Computed values

- gaseous Mo(O)Me, name: methyloxomolybdenum: binary-encounter-Bethe (BEB) theory on G0W0 levels//ωB97X-D3(BJ) (remark: not checked against measurements) maximum of the total ionization cross section σ_ion(E) for electron collisions 10.6 Å², electron kinetic energy at the ionisation cross-section peak (E_peak) 74 eV